| crystal | space group | case | functional | remark | result |
|---|---|---|---|---|---|
| SrMg2Ag4 | I4/mmm | - | PET-OMAD-S (machine-learned potential) | - | ΔE_f -0.23 eV per atom |
| K2AgSb | Cmcm | - | SOGGA | - | ΔE_f -0.33 eV per atom |
| V3TaSe10 | Pm | - | HSE06+D3 | - | ρ_calc 4.384 g/cc; average nearest-neighbor distance 2.270 angstrom; cell length b 4.524 angstrom; unit cell dimension c 14.67 angstrom; β (conventional cell) 89.84 °; average distance from V to its 5 nearest neighbors 2.383 angstrom |
| HfGe2SiO8 | C2/m | Sb-for-Ge substitution, substituted fraction x = 1/4 | r²SCAN | - | unit cell dimension a 8.891 angstrom; cell length b 6.021 angstrom; unit cell dimension c 4.546 angstrom; average bond length at the dopant site (6 nearest neighbors) 2.066 angstrom; volumetric strain based on volume per atom 5.056 % |
| NiTi2 | Fd-3m | La-for-Ti substitution (14-fold site), substituted fraction x = 1/16 | HSE06 | - | density of states N(E) averaged over approximately E_F ± 0.4 eV 0.844 states/eV per atom |
| Sn2Ag5Pd (11-20) | P3m1 | thickness t = 6.1 Å | HSE06 | doubtful: it includes the strain energy of another functional's geometry | E_surf 0.55 J/m^2 |
| HfSnS2Te2 | P3m1 | As substituting for Te (site 4 of 4), 1 in 12 | r2SCAN+D3(BJ)+SOC | doubtful: it includes the strain energy of another functional's geometry | substitution energy 0.72 eV |
| ZnCdMg2O4 | P-4m2 | neutral missing Zn atom, 32-site supercell | LDA | - | M_tot per cell 1.997 μB; largest on-site spin moment 0.368 μB |
| ScSH | P-6m2 | Cd-for-Sc substitution, substituted fraction x = 1/8 | rSCAN | doubtful: the moment doesn't fit the electron count, so bands are partly filled on this k-mesh | M_tot per cell 0.629 μB; largest on-site spin moment 0.053 μB |
| ZnMgS2 | Pna2_1 | neutral missing S atom (site 2 of 2), 32-site supercell | LDA | - | calculated maximum gap around the Fermi energy 2.148 eV; calculated electronic gap between occupied and empty levels 2.148 eV |
| CoKCl3 | - | film with its surfaces parallel to the (10-10) planes, roughly 12 angstroms thick, using the ordered phase's crystallographic axes | SOGGA | - | magnetic moment per atom 0.60 Bohr magnetons per atom |
| GaZr2C | R3m | - | HSE06 | doubtful: it includes the strain energy of another functional's geometry | ΔE_f -0.85 eV per atom |
| In3Ru2Sc3 | P31m | neutral native In interstitial, vs. pure elements, 24 atoms/cell | r²SCAN | - | defect formation energy 1.59 eV |
| In2NiPt3La2 | P3m1 | neutral Ni-on-Pt antisite (next to 3 In, 4 La, 1 Ni and 3 Pt), 32-site supercell | r²SCAN | - | density of states N(E) averaged over approximately E_F ± 0.4 eV 0.515 states/eV per atom |
| PtVHf2N | P4/mmm | neutral missing Pt atom, vs. pure elements, 30 atoms/cell | PET-OMat-S (machine-learned potential) | - | defect formation energy 4.21 eV |
| Pd6Ge2Sb (10-10) | P-62m | thickness t = 6.2 Å | r2SCAN+SOC | - | calculated bandgap 0.00 eV |
| PtRhMo | I4mm | - | PBEsol | - | compression modulus 285 GPa |
| Y2H2ClI3 | P3m1 | Se substituting for Cl, 1 in 4 | r2SCAN+D3(BJ)-ATM | - | substitution energy 2.98 eV |
| V2Te3 | - | Bi-for-Te substitution (site 1 of 3) in a sheet, x_Bi = 5.56% | BEEF-vdW | - | density of states N(E) averaged over approximately E_F ± 0.4 eV 0.627 states/eV per atom |
| NbS | P-3m1 | Sn-for-Nb substitution, substituted fraction x = 1/18 | r2SCAN+D3(BJ)-ATM+SOC | doubtful: it includes the strain energy of another functional's geometry | substitution energy 3.36 eV |
| AlCoTa4 | P4/mcc | neutral O interstitial, 24-site supercell | r2SCAN+rVV10 | - | density of states N(E) averaged over approximately E_F ± 0.4 eV 0.729 states/eV per atom |
| W2CuSrO8 | P-1 | La-for-Sr substitution, substituted fraction x = 1/4 | r²SCAN | doubtful: two programs disagree under PBEsol | M_tot per cell 3 μB |
| Pd2CeSi2 | - | film with its surfaces parallel to the (100) planes, roughly 8 Å in thickness, outermost Ce sites occupied by Ca | r²SCAN | doubtful | WF 4.08 eV |
| NiCo3Mn4 (100) | I4/mmm | thickness t = 10.0 Å | PBEsol | - | density of states N(E) averaged over approximately E_F ± 0.2 eV 1.164 states/eV per atom; spin polarization near the Fermi level 36.70 %; largest on-site spin moment 3.363 μB |
| IrLaGe2 | - | film with its surfaces parallel to the (001) planes, roughly 9 Å in thickness, outermost Ir sites occupied by Ni | BLYP | - | WF 3.26 eV |
| Zn5Sr | P6/mmm | K-for-Sr substitution, substituted fraction x = 1/6 | HSE06 | - | substitution energy 1.62 eV |
| Ga2AsBi | I-42d | - | PBEsol+D3(BJ) | - | Hill-averaged shear modulus G_H 30.64 GPa; E_Hill 78.52 GPa; c11 88.43 GPa; c12 45.06 GPa; c13 46.35 GPa |
| Ag4Y4Se3STe4 | Pm | - | MACE-MPA-0 (machine-learned potential) | - | Hill-averaged shear modulus G_H 14.19 GPa; E_Hill 38.97 GPa; highest Γ-point phonon frequency of the simulation cell 251.8 cm^-1; energy relative to the composition-weighted average of YAgSeTe and YAgSTe in their R-3m forms 1.933 meV/atom; polycrystalline Poisson's ratio ν (Hill average) 0.374; v_L (polycrystal) 3.441 km/s |
| Cs2TeO2F4 | C2/m | N-for-O substitution, substituted fraction x = 1/8 | HSE06 | - | substitution energy 4.87 eV |
| Mo3V2 | R-3m | neutral missing Mo atom (next to 4 Mo and 4 V), molybdenum-rich, 35 atoms/cell | r²SCAN | - | defect formation energy 3.93 eV |
| TiTa2Mo5 | I4/mmm | - | HISS | - | density of states N(E) averaged over approximately E_F ± 0.4 eV 0.731 states/eV per atom |
| Ni5PdFe4 | Pmmm | - | PBEsol | - | magnetic moment per atom 1.42 Bohr magnetons per atom |